Computed values

Ti2CS in P63/mmc, (11-20) surface, 7.9 Å film; DFT (PBEsol); mean NN distance 2.151 Å; z$_{max}$ − z$_{min}$ of the slab's atomic positions 6.985 Å; minimum interatomic distance 2.047 Å
(10-10)-oriented NiAs-type magnesium telluride surface in P6$_3$/mmc, No. 194, d$_{slab}$ = 14.7 Å; DFT (PBE); specific surface energy 0.40 J/m2
MgHfSi$_2$O$_7$ in C2, No. 5, aluminum incorporated on the silicon sublattice (Al$_{\mathrm{Si}}$), 1 in every 6 substituted; DFT (PBE); total spin moment per cell 1 Bohr magnetons; highest spin magnetic moment among all atomic sites 0.314 Bohr magnetons
Bi$_3$Sb$_3$SeS$_2$Te$_6$ in Cm, No. 8; PBE+D3(BJ); average volume per atom 29.9 A^3/atom
ScGeSbTe$_4$, 2D slab; DFT (PBEsol) (remark: doubtful); electron affinity 4.45 eV
W3MoSi8 in Immm, neutral Si vacancy (site 2 of 3), 36-atom cell; DFT (PBE); D(E) averaged from about 0.4 eV below to about 0.4 eV above E$_F$ 0.296 states/eV per atom
BaSi in Cmcm; DFT (PBE) (remark: doubtful); average v$_F$ 2.816 10⁵ m/s
(11-20)-oriented ordered Ge$_{0.75}$Si$_{0.25}$ surface in P3m1, No. 156, 8.0 Å slab, dangling bonds saturated with H; hybrid DFT (HSE06); ionisation energy 5.13 eV
Li$_3$PS$_2$Se$_2$ in P-42$_1$m, No. 113; HSE06@PBE; calculated band gap E$_g$ 2.97 eV
Ba$_2$SrTi$_3$O$_9$ (barium strontium titanium oxide) in Amm2, No. 38, neutral strontium on the barium site (Sr$_{\mathrm{Ba}}$) (site 1 of 2), 30 atoms/cell; DFT (PBEsol); mean outward relaxation of the nearest neighbours around the defect -0.024 Å; largest host-atom relaxation distance 0.047 Å
NiCu$_6$ intermetallic, (001) thin film, approximately 8 Å thick, {311} in cubic notation, with silver replacing the outermost copper; optB86b-vdW; D(E) averaged from about 0.2 eV below to about 0.2 eV above E$_F$ 0.409 states/eV per atom
Sc2Ge2Te5 in P-3m1; DFT (LDA); calculated widest DOS gap near the Fermi level E$_F$ 0.596 eV; calculated electronic gap between occupied and empty levels 0.596 eV